r2SCAN+rVV10 with HSE06 band edges predicts that Sb on In's site in In3AlSb4 (I-42m) (site 4d at 0 0.5 0.25) (remark: further charges may be stable) has an emission width at 300 K (electron capture at charge +2) of 0.18 eV. r2SCAN with HSE06 band edges gives a N substitutional on O in Ta2Ca2O7 (C2/m) (crystallographic site 2c, frac. coords. [0, 0, 0.5]) (remark: further charges may be stable) an emission width at 300 K (electron capture at charge 0) of 0.65 eV.